First-principles data

Si₂H₆(ad) → 2 SiH₃(ad) on Si-terminated NiSi₂(111), precovered with 15.6 Si per nm², 1.15 nm² cell
functional: harmonic transition-state theory on RPBE//rev-vdW-DF2
reactive sticking coefficient at 300 °C (log10): -17.1

orthorhombic GeSe, Ta(Ge) defect, with the pure elements as reservoirs
functional: HSE06 hybrid DFT
remark: a hybrid suits this metal reservoir poorly; not checked against measurements
defect formation energy ΔHD,q (q = +3, EF = EV): -0.39 eV
defect formation energy ΔHD,q (q = +2, EF = EV): -0.10 eV

hydrogen-passivated Si₀.₅Ge₀.₅(100)-2×1 surface (one H on each dimer atom), surface Ge atom (bonded to H and 2 Ge, and to C of the adsorbate; 0.1 Å above the adsorbate-free surface's top heavy atom) beside reacted C2H2 (inserted into a surface Ge-Si bond), coverage 0.82 per nm²
functional: HSE06 ΔSCF on r2SCAN+rVV10 geometries
remark: one random arrangement of the alloy; a 3p hole stands in for the 3d one; other products may be lower
BE(Ge 3d5/2) relative to E_vac of the surface prior to adsorption (single-line experimental calibration): 34.09 eV
Ge 3d5/2 BE shift from the substrate signal: 0.40 eV

bare Co(0001), ordered monolayer of the phosphonic acid C7H9O3P (R-PO(OH)2 → RPO3H* + ½ H2, R = benzyl), 4.76 molecules per nm², 2 per cell
functional: r2SCAN+rVV10 on rev-vdW-DF2 geometries
remark: not checked against measurements
grafting energy per molecule from the vapour onto the ungrafted surface (favourable when negative): -2.34 eV
bare-substrate work function: 5.13 eV

Ru (space group P6₃/mmc, #194), interstitial carbon paired with off-centre substitutional chlorine on the ruthenium site, 96-site supercell
functional: r2SCAN meta-GGA
remark: not checked against measurements; may include binding to the vacancy beside Cl; the interaction reaches far, so further shells and periodic images may matter
binding energy of the lowest-energy configuration found (positive = attractive): 0.575 eV

amorphous InGaZnO_x (In/Ga/Zn molar ratio 1/2/1), O atom (bonded to 1 Ga and 3 Zn; 3.39 Å from the defect) at an O vacancy (charge +2; the missing O was bonded to 2 Ga and 2 Zn; nearest metals Ga at 2.1 Å, Zn at 2.2 Å, Zn at 2.5 Å, Ga at 2.6 Å and Ga at 3.4 Å)
functional: r2SCAN meta-GGA
remark: such values missed their lab check; a learned potential made the glass
C_Q(¹⁷O): -3.04 MHz
EFG asymmetry parameter η: 0.41

wurtzite AlN with In on 8.33% of the cation sites and Gd on 8.33% of the cation sites, stress-free, one quasi-random Al40In4Gd4N48 cell
functional: DFT (PBEsol)
remark: not checked against measurements
unit-cell parameter a: 3.206 Å
unit-cell edge c: 5.111 Å

F on O's site in amorphous In-Ga-Zn oxide (In:Ga:Zn = 1:3:6), at an O site originally bonded to Zn at 1.92 Å, Zn at 1.97 Å, Ga at 2.03 Å, In at 2.23 Å, Fermi level at the conduction band minimum, against ½F2 and ½O2
functional: HSE06 hybrid DFT
remark: a learned potential made the glass; not checked against measurements; one site in one model; a lower form of another sort isn't counted
ΔEf (charge +1): -0.52 eV

SiBr₃I on (131)-oriented C54 TiSi₂ with a mixed Si/Ti terminating layer (crystal axes chosen so that a < b < c)
functional: rev-vdW-DF2
remark: an adsorbate has partly split; some starts fell apart, so it may be short-lived
change in zero-point energy upon adsorption: -0.01 eV
net charge of the adsorbed species by Bader analysis: -1.01 e
ΔWF on adsorption, 1.11 nm² per adsorbate: 0.83 eV
highest harmonic vibrational frequency of the adsorbate: 387 cm⁻¹

Ta₅N₆ (space group P6₃/mcm, #193), C interstitial migration, at rest C takes a site of N and pushes that atom out
functional: r2SCAN+rVV10 on rescaled r2SCAN geometries
remark: not checked against measurements; the real crystal is probably full of vacancies, unlike this ideal one
energy barrier to diffusion parallel to the (001) plane uncorrected for zero-point vibrations: 3.23 eV
diffusion barrier in the (001) plane with r2SCAN zero-point correction: 3.19 eV

c-BN, C(B)–C(B), charge +1, spin 1/2, about Cs symmetry, nucleus: N with 1 C at 1.42 Å and 2 B at 1.53 Å, 2.09 Å from the atom with the most spin
functional: DD-PBE0 on HSE06 geometries
remark: the sign means little, as η is near 1
¹⁴N NQCC: 3.45 MHz

an uncharged 180° domain wall in an SnS-type monolayer of GeS, at +2% strain along the armchair axis with the other axis held, started between two rows, two walls per 6 cells
functional: DFT-LDA
remark: not checked against measurements; the wall may be at a saddle, and functionals differ widely
domain-wall energy per unit length (negative when stripes are favoured): 71.68 meV/Å
maximum polar displacement within a domain as a fraction of the single-domain value: 0.92